First-principles data

Within HISS, a vacancy on the Si site near the interface of the HfO2/SiO2 layers on Si(110) (0.8 Å into the Si from interface 1, the upper (110) face of Si against SiO2, at a site bonded to 1 O + 3 Si) (remark: one site in one model; one charge is only metastable; includes a wider rearrangement of the stack; the same calculation in HSE06 missed its lab check) is found to have an ε(+2/+1) − E_VBM, Si of -0.05 eV.
Within HISS, a silicon monovacancy near the interface of SiO2 with the (111) face of silicon (0.7 Å into Si from interface 2, site bonded to 1 O and 3 Si) (remark: one site in one model; one charge is only metastable; a nearby site is lower; a lower state of another sort isn't counted; the defect moves or rebonds away from this site; the same calculation in HSE06 missed its lab check) is found to have an ε(+2/+1) − E_VBM, Si of -0.57 eV.
interstitial O near the interfaces of ZrO2 on an interfacial SiO2 layer on Si(001) (2.4 Å into the amorphous SiO2 from interface 3, the second interface of SiO2 with ZrO2, bonded to 2 Si at charge 0, bonded to 2 Si at charge -2) was studied in TASK (remark: one site in one model; one charge is only metastable; the defect moves or rebonds away from this site; not converged with the cell's size; the same calculation in HSE06 missed its lab check), where its ε(0/-1) − E_VBM, Si equals -1.11 eV, its ε(0/-2) − E_VBM, Si equals -1.22 eV and its ε(-1/-2) − E_VBM, Si equals -1.33 eV.
Al2O3/Si(001) interface with a nearby oxygen vacancy (0.5 Å into a-Al2O3 from interface 2 (lower Si(001)/a-Al2O3 interface), site bonded to 1 Al and 1 Si) was studied in r²SCAN (remark: one site in one model; one charge is only metastable; includes a wider rearrangement of the stack; not converged with the cell's size; a lower structure may be missing; the same calculation in HSE06 missed its lab check), where its ε(+2/0) − E_VBM, Si equals -0.53 eV.
Within r²SCAN, a near-interface O vacancy complexed with 2 H atoms at Si4O5N2/Si(001) (4.7 Å from interface 1 on the amorphous Si4O5N2 side) (remark: one site in one model; one charge is only metastable; the passivant doesn't stay bonded at the defect; the defect moves or rebonds away from this site; its rebonding leaves an atom further out short of a bond; its depth differs with its charge; the same calculation in HSE06 missed its lab check) is found to have an ε(+4/0) − E_VBM, Si of -1.55 eV.
Within TASK, Si3N4/Si(001) interface with a nearby nitrogen vacancy (Si side of interface 2, 0.5 Å in, site bound to 3 Si) (remark: one site in one model; one charge is only metastable; the carrier is trapped on other atoms nearby; its rebonding leaves an atom further out short of a bond; the same calculation in HSE06 missed its lab check) is found to have an ε(+1/0) − E_VBM, Si of -0.22 eV.
Within HSE, an O vacancy near the interface of a Hf0.5Zr0.5O2 and SiO2 bilayer on Si(001), Hf0.5Zr0.5O2 outermost (1.0 Å from the lower Si(001) interface (interface 4) into the amorphous SiO2, bonded to 2 Si atoms) (remark: one site in one model; a metastable level; not converged with the cell's size; this method missed its lab check) is found to have an ε(+2/+1) − E_VBM, Si of 0.66 eV, an EC − Et (+2/+1, Si) of 0.46 eV, an Et − Ev (+2/+1), a-Hf0.5Zr0.5O2 of 3.95 eV, a trap depth below the conduction band of amorphous Hf0.5Zr0.5O2, +2/+1 transition of 1.36 eV, an Et − Ev (+2/+1), a-SiO2 of 4.45 eV and a trap depth below the conduction band of amorphous SiO2, +2/+1 transition of 3.02 eV.
Within HSE, a silicon monovacancy near the interface of HfO2 with the (001) face of silicon (1.7 Å inside the Si from Si/HfO2 interface 1 (top (001) face of Si), site with 4 bonds to Si) (remark: one site in one model; the defect moves or rebonds away from this site; includes a wider rearrangement of the stack; not converged with the cell's size; this method missed its lab check) is found to have an ε(+1/0) − E_VBM, Si of 0.14 eV, an EC − Et (+1/0, Si) of 0.99 eV, an Et − Ev (+1/0), a-HfO2 of 2.33 eV and a trap depth below the conduction band of amorphous HfO2, +1/0 transition of 3.23 eV.